Calculated properties

* CaYZn4 [Immm], (100) surface, 6.6 Å film: r2SCAN average nearest-neighbour interatomic distance 2.681 Å, film thickness (nucleus to nucleus) 4.964 Å, smallest interatomic separation 2.465 Å
* Ag2In (001) [Pnma], slab thickness = 13.2 Å: r2SCAN average nearest-neighbour interatomic distance 2.899 Å, film thickness (nucleus to nucleus) 11.88 Å, smallest interatomic separation 2.801 Å
* Sr2Ir2Sn (010) [C2/c], slab thickness = 9.1 Å: r2SCAN average nearest-neighbour interatomic distance 2.724 Å, film thickness (nucleus to nucleus) 7.740 Å, smallest interatomic separation 2.459 Å
* Ru3Rh3Co (11-20) [R3m], slab thickness = 5.3 Å: r2SCAN average nearest-neighbour interatomic distance 2.492 Å, film thickness (nucleus to nucleus) 3.873 Å, smallest interatomic separation 2.363 Å
* PdCd, (110) film, about 11 Å thick, with Ag for the outermost Cd: PBEsol average nearest-neighbour interatomic distance 2.752 Å, out-of-plane distance between the outermost atoms 8.471 Å, nearest-neighbor distance between a substituted site and the rest of the film 2.792 Å
* PdNiZnIn [F-43m], (110) surface, 10.9 Å film: r2SCAN average nearest-neighbour interatomic distance 2.590 Å, film thickness (nucleus to nucleus) 9.290 Å, smallest interatomic separation 2.483 Å
* La2ZnPtO6 [R-3], (11-20) surface, 11.4 Å film: HSE06 average nearest-neighbour interatomic distance 2.060 Å, film thickness (nucleus to nucleus) 10.54 Å, smallest interatomic separation 1.926 Å
* Sc5PdGa4 [P4/mmm], (110) surface, 9.4 Å film: r2SCAN average nearest-neighbour interatomic distance 2.833 Å, film thickness (nucleus to nucleus) 7.329 Å, smallest interatomic separation 2.634 Å
* Sc2Cu2Bi (101) [P4/mbm], slab thickness = 5.0 Å: r2SCAN average nearest-neighbour interatomic distance 2.562 Å, film thickness (nucleus to nucleus) 4.084 Å, smallest interatomic separation 2.380 Å
* YCoAl2 (001) [Cmcm], slab thickness = 10.5 Å: r2SCAN average nearest-neighbour interatomic distance 2.480 Å, film thickness (nucleus to nucleus) 9.422 Å, smallest interatomic separation 2.354 Å
* Ca3ZrPd4 (110) [P4/mmm], slab thickness = 9.6 Å: r2SCAN average nearest-neighbour interatomic distance 2.817 Å, film thickness (nucleus to nucleus) 7.845 Å, smallest interatomic separation 2.645 Å
* Pd6Au5Ag [P2/m], (001) surface, 13.7 Å film: r2SCAN average nearest-neighbour interatomic distance 2.822 Å, film thickness (nucleus to nucleus) 11.63 Å, smallest interatomic separation 2.812 Å
* In2Ga3P5 (100) [I-4m2], slab thickness = 4.0 Å: HSE06 average nearest-neighbour interatomic distance 2.349 Å, film thickness (nucleus to nucleus) 2.861 Å, smallest interatomic separation 2.278 Å
* ScHfSn (100) [P4/nmm], slab thickness = 8.4 Å: r2SCAN average nearest-neighbour interatomic distance 2.954 Å, film thickness (nucleus to nucleus) 6.476 Å, smallest interatomic separation 2.901 Å
* Sc4AsTe3 (100) [I4/mmm], slab thickness = 5.7 Å: r2SCAN average nearest-neighbour interatomic distance 2.792 Å, film thickness (nucleus to nucleus) 3.751 Å, smallest interatomic separation 2.627 Å
* Ca4Al2N, film with its surfaces parallel to the (110) planes, thickness ≈ 8 Å, indices referred to the ordered cell, Mg substituted for the outermost Ca: PBEsol average nearest-neighbour interatomic distance 2.386 Å, out-of-plane distance between the outermost atoms 6.591 Å, nearest-neighbor distance between a substituted site and the rest of the film 2.027 Å
* BaThSb2 (11-20) [R-3m], slab thickness = 4.6 Å: r2SCAN average nearest-neighbour interatomic distance 3.132 Å, film thickness (nucleus to nucleus) 2.456 Å, smallest interatomic separation 3.032 Å
* alpha-ZrSi (110) [Pnma], slab thickness = 9.9 Å: r2SCAN average nearest-neighbour interatomic distance 2.565 Å, film thickness (nucleus to nucleus) 9.751 Å, smallest interatomic separation 2.365 Å
* AgCu3Au4Sn4 [C2/m], (010) surface, 19.6 Å film: r2SCAN average nearest-neighbour interatomic distance 2.717 Å, film thickness (nucleus to nucleus) 17.33 Å, smallest interatomic separation 2.641 Å
* Mn3N2 (0001) [R-3c], slab thickness = 9.1 Å: r2SCAN average nearest-neighbour interatomic distance 1.901 Å, film thickness (nucleus to nucleus) 8.604 Å, smallest interatomic separation 1.819 Å
* MoSi2-type OsAl2 (001), slab thickness = 16.6 Å: r2SCAN average nearest-neighbour interatomic distance 2.597 Å, film thickness (nucleus to nucleus) 15.08 Å, smallest interatomic separation 2.579 Å
* Ta2RuNiSi2 (11-20) [R3m], slab thickness = 4.1 Å: r2SCAN average nearest-neighbour interatomic distance 2.360 Å, film thickness (nucleus to nucleus) 2.198 Å, smallest interatomic separation 2.307 Å
* Ti4RuFe3 (110) [P4/mmm], slab thickness = 6.3 Å: r2SCAN (remark: doubtful) average nearest-neighbour interatomic distance 2.562 Å, film thickness (nucleus to nucleus) 4.405 Å, smallest interatomic separation 2.544 Å
* tetragonal YNbO4 (001) [I41/a], slab thickness = 8.2 Å: HSE06 average nearest-neighbour interatomic distance 1.918 Å, film thickness (nucleus to nucleus) 7.311 Å, smallest interatomic separation 1.818 Å